We ran OFR2 on a sheet of InS (space group R-3m) (4 layers) and found that its electron affinity χ is 4.64 eV.

When the (1 0 1) face of Hf2La2O5Se2 (space group I4/mmm) (slab thickness = 4.0 Å) is calculated with DFT-PBEsol, the electron affinity χ is 2.50 eV.

We ran hybrid DFT (HSE06) on the (1 0 0) face of silver aluminum oxide (AgAlO2) (space group Pna2_1) (slab thickness = 13.4 Å) and found that its electron affinity χ is 4.16 eV.

We ran hybrid DFT (HSE06) on the (010) surface of La2NiTiO6 (space group P21/c) (5.5 Å film) and found that its electron affinity χ is 1.94 eV.

When the (100) surface of stannite CuZn2InS4 (space group I-42m) (10.8 Å film) is calculated with r2SCAN+D3(BJ)-ATM+SOC, the electron affinity χ is 3.56 eV.

We ran hybrid DFT (HSE06) on the (0 1 0) face of Cd2Hg2STe3 (space group Cm) (slab thickness = 4.5 Å) and found that its electron affinity χ is 3.48 eV.

We ran optB86b-vdW on the (010) surface of SnGe4C (space group Cm) (7.6 Å film) and found that its electron affinity χ is 4.42 eV.

When the (110) surface of CaMoO4 (space group I41/amd) (7.8 Å film) is calculated with DFT-PBEsol, the electron affinity χ is 3.98 eV.

We ran hybrid DFT (HSE06) on the (1 1 0) face of vanadium dioxide(R) (slab thickness = 6.4 Å) (remark: doubtful) and found that its electron affinity χ is 5.22 eV.

We ran rev-vdW-DF2 on the (001) surface of ZrS2 (space group Fd-3m) (12.9 Å film) and found that its electron affinity χ is 5.46 eV.

When the (001) surface of LiBaGaP2 (space group C2/m) (8.3 Å film) is calculated with DFT (LDA), the electron affinity χ is 2.66 eV.

When the (11-20) face of HgSSeZn (space group R3m) (slab thickness = 8.1 Å) is calculated with DFT-PBEsol, the electron affinity χ is 4.44 eV.

When the (001) surface of RbSb (space group P212121) (6.4 Å film) is calculated with hybrid DFT (HSE06), the electron affinity χ is 1.17 eV.

We ran DFT-PBEsol on the (0 1 0) face of MgS2TeZn2 (space group Imm2) (slab thickness = 10.2 Å) and found that its electron affinity χ is 3.85 eV.

When the (1 0 0) face of SrGaAlSe4 (strontium gallium aluminum selenide) (space group P4/nbm) (slab thickness = 3.8 Å) is calculated with r2SCAN+D3(BJ)-ATM, the electron affinity χ is 3.11 eV.

We ran HISS on the (100) surface of Mg3ZnO4 (space group Imm2) (3.5 Å film) and found that its electron affinity χ is 2.13 eV.

When the (1 0 0) face of MgPb4Se5 (magnesium lead selenide) (space group C2/m) (slab thickness = 6.1 Å) is calculated with HISS+SOC, the electron affinity χ is 3.80 eV.

We ran DFT-PBEsol on the neutral Cl vacancy in a sheet of AsClTe (periodic cell with 36 atoms) (remark: doubtful) and found that its electron affinity χ is 5.41 eV.

We ran HSEsol+SOC on the (0 1 0) face of CaTi2WO8 (calcium titanium tungsten oxide) (space group C2/m) (slab thickness = 9.6 Å) and found that its electron affinity χ is 4.84 eV.

When the (0 1 0) face of Ag2S2SeTe (space group Cmc2_1) (slab thickness = 12.6 Å) is calculated with optB88-vdW, the electron affinity χ is 4.37 eV.

When the (1 1 0) face of Al2SSi (space group I-42d) (slab thickness = 11.7 Å) is calculated with hybrid DFT (HSE06), the electron affinity χ is 4.27 eV.

We ran BEEF-vdW on the (0 1 0) face of Sc2In2GaN5 (scandium indium gallium nitride) (space group Immm) (slab thickness = 9.1 Å) and found that its electron affinity χ is 3.64 eV.

We ran DFT (r2SCAN) on the (110) surface of CaSnO3 (space group Cmcm) (12.0 Å film) and found that its electron affinity χ is 3.64 eV.

When a (11-20) film of FrLuSe2 (about 8 Å thick (on the ordered crystal's own axes), with Tl for the outermost Fr) is calculated with DFT-PBEsol, the electron affinity χ is 3.56 eV.